| crystal | space group | theory | remark | magnetic moment [μB/atom] |
|---|---|---|---|---|
| Li$_2$ScIn | No. 225 | DFT-PBEsol | - | 0.00 |
| BiGaTeO$_6$ | No. 163 | hybrid DFT (HSE06) | - | 0.00 |
| NaAgWO4 | P21 | DFT (r2SCAN) | - | 0.00 |
| MnPdCuSn | R-3m | DFT (r2SCAN) | - | 1.07 |
| K$_2$NaLi$_2$Bi$_4$ | No. 139 | r2SCAN+rVV10 | - | 0.00 |
| TiPd$_2$ | No. 139 | DFT-PBEsol | - | 0.00 |
| Sr$_3$SnS$_4$ | No. 221 | r2SCAN+rVV10 | - | 0.00 |
| Li$_2$BaPb | No. 59 | r2SCAN+rVV10 | - | 0.00 |
| K$_3$BiF$_6$ | No. 225 | hybrid DFT (HSE06) | - | 0.00 |
| Ca$_3$AsP | No. 148 | r2SCAN+rVV10 | - | 0.00 |
| Ba(N$_3$)F | No. 194 | DFT (r2SCAN) | - | 0.00 |
| K3(BH4)2Cl | P-3m1 | r2SCAN+rVV10 | - | 0.00 |
| SrHgAs$_2$O$_7$ | No. 2 | DFT (r2SCAN) | - | 0.00 |
| CsSnS$_3$ | No. 2 | r2SCAN+rVV10 | - | 0.00 |
| SrBiO$_2$Br | No. 63 | r2SCAN+rVV10 | - | 0.00 |
| MnNi$_3$N | No. 221 | DFT (r2SCAN) | - | 1.08 |
| Pt2InSb | P-3m1 | DFT (r2SCAN) | - | 0.00 |
| Li$_2$ZnGa | No. 194 | r2SCAN+rVV10 | - | 0.00 |
| Cs$_2$PdF$_4$ | No. 123 | r2SCAN+rVV10 | - | 0.00 |
| Nb$_2$Sn | No. 63 | DFT (r2SCAN) | - | 0.00 |
| LiBO$_2$ | No. 121 | r2SCAN+rVV10 | - | 0.00 |
| CuS | P-6m2 | r2SCAN+rVV10 | - | 0.00 |
| RbCO$_2$N$_6$ | No. 2 | r2SCAN+rVV10 | - | 0.00 |
| CaAuZn | Pnma | BEEF-vdW | - | 0.00 |
| NaSrAg$_2$As$_2$ | No. 164 | DFT (r2SCAN) | - | 0.00 |
| AlSi$_7$O$_5$N$_7$ | No. 1 | DFT (r2SCAN) | - | 0.00 |
| CoS | No. 129 | DFT-PBEsol | the magnetic order is undecided | 0.00 |
| BaInGeH | No. 156 | DFT (r2SCAN) | - | 0.00 |
| antiperovskite Nd$_3$InN | No. 221 | r2SCAN+rVV10 | 4f moments left out | 0.00 |
| MgBeSbN$_3$ | No. 4 | r2SCAN+rVV10 | - | 0.00 |
| SrAgScS$_3$ | No. 63 | DFT-PBEsol | - | 0.00 |
| Bi$_2$Ge$_2$S$_5$ | No. 164 | optB86b-vdW | - | 0.00 |